Simulation summary

diamond cubic silicon, interstitial copper atom, charge state +1, free-carrier scattering neglected, defect concentration 1 × 10²⁰ cm⁻³ by HSE06 (partly with r2SCAN force constants) + T-matrix and Boltzmann transport (remark: the same calculation in r2SCAN missed its lab check on dopants that give free carriers) → reduction of the lattice thermal conductivity at 300 K 51 %, added thermal resistivity at 300 K 5.9 m K/kW
cubic boron phosphide, arsenic incorporated on the boron sublattice, defect conc. 1E20/cm³, charge 0 by PBEsol (partly with r2SCAN force constants) + T-matrix and Boltzmann transport (remark: the same calculation in r2SCAN missed its lab check; rough, as its electronic state depends on the k-points) → reduction of the lattice thermal conductivity at 300 K 72 %, added thermal resistivity at 300 K 5.2 m K/kW
ZB indium phosphide, magnesium incorporated on the indium sublattice, charge state -1, free-carrier scattering neglected, defect concentration 1 × 10²⁰ cm⁻³ by HSE06 (partly with r2SCAN force constants) + T-matrix and Boltzmann transport (remark: the same calculation in r2SCAN missed its lab check on dopants that give free carriers; the defect's scattering is probably a little low; the change in the bonds probably reaches beyond the atoms calculated) → reduction of the lattice thermal conductivity at 300 K 51 %, added thermal resistivity at 300 K 15 m K/kW
zinc-blende GaAs (F-43m), Er on Ga's site, neutral, 1e20 defects/cm³ by PBEsol (partly with r2SCAN force constants) + T-matrix and Boltzmann transport (remark: the same calculation in r2SCAN missed its lab check; from a small supercell, whose images affect the defect strongly) → reduction of the lattice thermal conductivity at 300 K 53 %, added thermal resistivity at 300 K 32 m K/kW